Simulation summary

- HfO8RuTi2 [Pm]: r2SCAN meta-GGA formation energy per atom -2.8 eV atom⁻¹
- As2Ga4NP [I-4]: MACE-MPA-0+D3(BJ) (machine-learned potential) formation energy per atom -0.3 eV atom⁻¹
- Al8CaCo2In [Cmmm]: DFT (PBE) formation energy per atom -0.3 eV atom⁻¹
- SrAl2B2Se7 [R32]: PW91 formation energy per atom -0.6 eV atom⁻¹
- Co2NiRuSi8 [Cm]: WC (remark: doubtful: it includes the strain energy of another functional's geometry) formation energy per atom -0.5 eV atom⁻¹
- AsCaIZn [Pmm2]: DFT (PBEsol) (remark: doubtful: it includes the strain energy of another functional's geometry) formation energy per atom -0.7 eV atom⁻¹
- IrNiSi4Ti2 [Pm]: DFT (PBEsol) formation energy per atom -0.5 eV atom⁻¹
- C5GeSi6 [P3m1]: optB88-vdW formation energy per atom -0.1 eV atom⁻¹